Formula	Space group	Case	Theory	Result
rorisite (CaFCl)	P4/nmm	neutral F vacancy, 48-atom cell, from the pure elements	DFT (PBEsol)	ΔE_f 6.47 eV
GaAl2BP4	P3m1	neutral B vacancy, 32-atom cell	DFT (r2SCAN)	M_tot per cell 1.004 μ_B; largest local spin magnetic moment μ_spin 0.230 μ_B